With PET-OMat-S (machine-learned potential), we obtain for AlGaSSe2 [Imm2] a total energy with respect to the Pmm2-ordered phase of 0.219 meV atom⁻¹. Calculations on Hg2Ge2SeS [Fmm2] with SCAN+rVV10 (remark: doubtful: it includes the strain energy of another functional's geometry) yield a total energy with respect to the Pmm2-ordered phase of -3.481 meV atom⁻¹.